DFT results

Al3 Co2 Cu1 Zr3 in P-62m | r²SCAN | imaginary part of the interband dielectric function at 0.5 eV: 22 | imaginary part of the interband dielectric function at 0.75 eV: 32 | imaginary part of the interband dielectric function at 1 eV: 44 | imaginary part of the interband dielectric function at 1.25 eV: 34 | imaginary part of the interband dielectric function at 1.5 eV: 39 | imaginary part of the interband dielectric function at 2 eV: 31
Al7 Ba3 Mg2 in R-3m | r²SCAN | mean atoms-in-molecules (AIM) basin volume for Ba: 27.3 Å3 | mean atoms-in-molecules (AIM) basin volume for Mg: 8.4 Å3 | mean atoms-in-molecules (AIM) basin volume for Al: 28.5 Å3
Ag1 Mg2 Zn2 in C2/c | r²SCAN | real part of the dielectric function at 633 nm: -25 | ε2 at 633 nm: 26
SbICl4 in P1 | r²SCAN+rVV10 shifted to the HSE06 gap | direct absorption edge (α = 10 μm⁻¹): 1.75 eV | ideal solar cell efficiency for a 0.5 μm thick absorber with direct absorption only: 28.1 %